Simulation summary

At the HSE06//r2SCAN+rVV10 level, rearranged amorphous SiO$_2$ with free OH groups after adsorption of 2.8 HF/nm² (surface area of 1.45 nm² per cell) (remark: a rebuilt layer, which a real surface needn't reach; one patch of a glass that a learned potential made) shows an E$_{vac}$(modified) − E$_{vac}$(unmodified), each relative to the potential deep in the slab of 0.39 eV.

According to rev-vdW-DF2//r2SCAN+rVV10, initially bare Ge(100), with buckled dimers (p(2×2)), after adsorbing 6.3 S per nm² (1.28 nm² cell) (remark: a rebuilt layer, which a real surface needn't reach; r2SCAN+rVV10 missed its lab check on level shifts) has an E$_{vac}$(modified) − E$_{vac}$(unmodified), each relative to the potential deep in the slab of 0.85 eV.

According to rev-vdW-DF2//r2SCAN+rVV10, a rearranged form of amorphous Si$_3$N$_4$ with F and NH, after adsorbing 0.9 HF per nm² (surface area of 1.16 nm² per cell) (remark: a rebuilt layer, which a real surface needn't reach; one patch of a glass that a learned potential made) has an E$_{vac}$(modified) − E$_{vac}$(unmodified), each relative to the potential deep in the slab of -0.12 eV.

According to RPBE//r2SCAN+rVV10, initially bare α-Al2O3(1-102), after replacing 4.1 O per nm² by S (surface area of 1.22 nm² per cell) has an E$_{vac}$(modified) − E$_{vac}$(unmodified), each relative to the potential deep in the slab of 1.60 eV.

At the HSE06//r2SCAN+rVV10 level, initially bare Si(100), with buckled dimers (p(2×2)), after adsorbing 0.8 S per nm² (1.18 nm² cell) (remark: r2SCAN+rVV10 missed its lab check on level shifts) shows an E$_{vac}$(modified) − E$_{vac}$(unmodified), each relative to the potential deep in the slab of 0.07 eV.

At the r2SCAN+rVV10 level, SrO-terminated tetragonal SrTiO$_3$(001), initially clean, with 7.4 HCl nm⁻² adsorbed (surface area of 1.21 nm² per cell) (remark: a rebuilt layer, which a real surface needn't reach) shows an E$_{vac}$(modified) − E$_{vac}$(unmodified), each relative to the potential deep in the slab of 2.91 eV.